DFT results

## Cs4RbKSb2 in No. 187, neutral vacancy on the Sb sublattice (V_Sb) (next to 8 Cs and 3 K), 32-atom cell, from the pure elements
hybrid DFT (HSE06) results
remark: doubtful: it includes the strain energy of another functional's geometry
formation energy: 2.7 eV

## Cd4Hg3S6Se in No. 160, neutral vacancy on the Cd sublattice (V_Cd) (site 2 of 4), 42-atom cell, from the pure elements
DFT-PBEsol results
formation energy: 3.8 eV